DFT results

RPBE//rev-vdW-DF2 gives the reaction Al(CH3CH(CH2)CH3)(acac)* → Al(acac)* + CH3CH(CH2)CH3* on Al-terminated Ni2Al3(10-11) (acac: acetylacetonate) (remark: this method puts whole depositions too far uphill) a surface reaction energy ΔE, each adsorbate in its own cell of 0.22 eV.
r2SCAN+rVV10 gives the reaction Zn-O + NH3 → Zn-NH2 + H-O of one molecule with one Zn-O bond in amorphous ZnSnO3 (at one 2.09 Å bond picked as typical, with the attacked Zn bonded to 4 O, and the leaving O to 2 Sn and 1 Zn at angles of 95° and 140° to the bond) (remark: this method missed its lab check on reaction energies; a learned potential made the glass; other bonds change too; the search is unsure in glasses with a metal) a reaction energy relative to the gas-phase molecule and the pristine glass (negative = exothermic) of 0.79 eV.
r2SCAN+rVV10//rev-vdW-DF2 predicts that COH(ads) → CO(ads) + H(ads) on HfSi(210) (Si termination, b < c < a setting) (remark: not checked against measurements) has a surface reaction energy ΔE, each adsorbate in its own cell of -0.73 eV.
optB88-vdW//rev-vdW-DF2 predicts that the process Hf(NH)Br3(a) → Hf(HBr)NBr2(a) at the Hf/N-terminated HfN(100) surface (remark: this method puts whole depositions too far uphill) has a surface reaction energy ΔE, each adsorbate in its own cell of 3.12 eV.